{"compound": "HCOOH adsorbed on Ru(10-15) in the presence of 1.8 preadsorbed ethylbenzene molecules per nm²", "system": "1.69 nm² cell, PhEt: ethylbenzene", "method": "rev-vdW-DF2", "remark": "an adsorbed state may be short-lived", "minimum bond length from adsorbed-species oxygen to surface ruthenium [Å]": 2.02, "minimum bond length from adsorbed-species carbon to surface ruthenium [Å]": 2.11, "d_max(O-C) within the adsorbate [Å]": 1.45, "adsorbate C–H bond length [Å]": 1.10, "adsorbate O–H bond length [Å]": 0.98}